First-principles data

ZnSnCl6 in R-3 by r2SCAN+D3(BJ) → electron effective mass 0.57 electron masses
alpha-copper indium diselenide, +1% biaxial strain in the (001) plane, other dimensions held by PET-OMat-S+D3(BJ) (machine-learned potential) → energy relative to the unstrained cell 1.894 meV/atom, mean in-plane stress, positive in tension 1.215 GPa